Computed values

* O8Si3Sn (space group P2/m, monoclinic): r²SCAN+D3(BJ) theoretical energy gap 3.91 eV